Calculated properties

Q: What does r2SCAN give for Y8S3 in R-3m, no. 166?
A: The calculated density is 4.420 g/cm^3, the average nearest-neighbour interatomic distance is 3.048 Å, the lattice parameter a is 3.779 Å, the unit-cell edge length c is 73.56 Å and the ⟨d_NN⟩ (S site, 6-fold coordination) is 2.740 Å.

Task: estimate the PBEsol result for PtBa4SeI2 in P2/m, no. 10.
Answer: calculated bandgap energy 0.00 eV

Q: What does r2SCAN give for Pb2AlTaO6 in P4/mmm?
A: The calculated bandgap energy is 1.86 eV.

Q: What does vdW-DF give for Ga3SbSTe5 in R3m, no. 160?
A: The N(E) within ~0.2 eV of E_F is 0.294 states/eV per atom.

Task: estimate the PBEsol result for CuLi3F6 in R3, no. 146 (remark: doubtful: the cells may be in different spin or electronic states, so their differences needn't come from the stated change).
Answer: magnetic moment per atom 0.20 μB/atom

Q: What does r2SCAN give for In2PAs in R-3m, no. 166?
A: The c13 is 26.36 GPa, the c33 is 134.1 GPa, the c44 is 26.63 GPa, the Poisson's ratio (Hill) is 0.268, the H_V (empirical estimate) is 4.666 GPa and the v_L (polycrystal) is 4.381 km/s.

Q: What does r2SCAN give for cubic perovskite NbNaO3 (at 4 gigapascals) (remark: doubtful)?
A: The m_h* (harmonic average over directions) is 1.568 m_e.

Q: What does MACE-MPA-0 (machine-learned potential) give for Ba2MgCd4Al3 in P-4m2?
A: The formation energy from the elements is -0.21 eV per atom.

Task: estimate the HSE06 result for NbRuFeIn in F-43m (+3% biaxial strain in the (001) plane) (remark: doubtful).
Answer: calculated bandgap energy 0.87 eV

Task: estimate the r2SCAN result for Ta8Sb in I4/mmm, no. 139.
Answer: N(E) within ~0.2 eV of E_F 0.896 states/eV per atom

Q: What does r²SCAN+SOC give for Sb3Se4 in P6_3/m, no. 176 (remark: doubtful: it includes the strain energy of another functional's geometry)?
A: The formation energy from the elements is -0.07 eV per atom.

Q: What does MACE-MPA-0 (machine-learned potential) give for PdPbI6 in R-3m (remark: doubtful: it includes the strain energy of another functional's geometry)?
A: The formation energy from the elements is -0.47 eV per atom.

Task: estimate the r²SCAN0 result for C7H4BrNO in P21 (at 4 GPa).
Answer: calculated smallest valence-to-conduction band gap at the same k-point 4.238 eV

Q: What does BEEF-vdW give for HgAg2Sc3 in P4/mmm, no. 123?
A: The calculated bandgap energy is 0.00 eV.

Q: What does HSE06 give for MoTi2Zr in P4/mmm, no. 123?
A: The calculated bandgap energy is 0.00 eV.

Q: What does TPSS give for Ru3Ti in Imm2, no. 44?
A: The N(E) within ~0.2 eV of E_F is 0.973 states/eV per atom and the mean magnitude of the group velocity on the Fermi surface is 3.669 10⁵ m/s.

Task: estimate the PBEsol result for TiCo8 in I4/mmm (-1.6% uniaxial strain along [001]).
Answer: avg. transverse strain ε_T 0.627 %

Q: What does LDA give for SnH3BCl5NSi in P2_1/m, no. 11?
A: The calculated bandgap energy is 4.47 eV.

Q: What does PBEsol give for NbMoCo8Al2 in P3m1?
A: The magnetic moment per atom is 0.22 μB/atom.

Q: What does HSE06 give for RbSbTe2 in R3m, no. 160?
A: The calculated smallest valence-to-conduction band gap at the same k-point is 1.715 eV and the m_h* (harmonic average over directions) is 0.952 m_e.

Task: estimate the GFN1-xTB (tight binding) result for 2H-WS2 in P6_3/mmc, no. 194 (shear strain of +3.6% between the [11-20] and [1-100] directions).
Answer: calculated bandgap energy 1.84 eV
Measurements on unstrained WS2 (2H, P63/mmc) find a band gap of 1.4 eV (bulk, indirect).

Q: What does MACE-MPA-0 (machine-learned potential) give for Fe3CrN4 in Pc, no. 7?
A: The bulk modulus is 96 GPa.

Q: What does MACE-MPA-0 (machine-learned potential) give for Ti2ScBaO6 in P4/mmm, no. 123?
A: The VRH shear modulus G is 56.25 GPa, the Hill Young's modulus E_H is 152.6 GPa, the c11 is 278.6 GPa, the c12 is 151.2 GPa, the c13 is 104.2 GPa and the c33 is 319.6 GPa.

Task: estimate the HSE06 result for GaScY2N4 in C2, no. 5.
Answer: calculated bandgap energy 1.66 eV